{"compound": "beta-trisilicon tetranitride", "system": "point defect Taᵢ, charge +2, spin 3/2, about S6 symmetry, nucleus: N with 3 Si at 1.77 to 1.79 Å and 1 Ta at 2.37 Å, 2.37 Å from the atom with the most spin, mean of 6 alike", "method": "DD-PBE0 on HSE06 geometries", "¹⁴N isotropic hyperfine coupling constant [MHz]": -0.65, "axial part b of the ¹⁴N hyperfine interaction (A∥ = a_iso + 2b) [MHz]": -0.24, "quadrupolar coupling constant CQ for nitrogen-14 [MHz]": -1.20, "site spin magnetisation (Voronoi-cell integration) [electrons]": 0.041}